Simulation summary

According to GGA-PBEsol, Au3 Cu1 Ni8 [P6̄m2, #187] (at 6 gigapascals) (remark: doubtful) has a magnetic moment per atom of 0.24 Bohr magnetons per atom. At the r²SCAN-L level, Rb2LiNiF6 [Fm-3m] (no spin) shows a near-Fermi-level density of states (DOS, window half-width ≈ 0.4 eV) of 0.521 states/eV per atom.